DFT results

At the HSE06 ΔSCF on r2SCAN geometries level, Al on Zr's site next to Ta on Zr's site in monoclinic ZrO2 (space group P21/c) (charge 0, atom: Al with 6 O at 1.86 to 2.09 Å, part of the defect) (remark: such values missed their lab check, which had only other elements) shows a core-level Al 2p binding-energy shift (relative to Al on Zr's site at charge -1) of 0.14 eV.